Crystal, Space group, System, Functional, Remark, Luminescence band width at 0 K for capture of a hole by the defect with charge -1 [eV]
monoclinic HfO2, P21/c, "interstitial Au, net spin 1 μB at charge 0 and 0 μB at charge -1", DD-r²SCAN, one charge is never the lowest (negative U); one vibration describes it poorly; the host also self-traps holes; such values missed their lab check, 0.41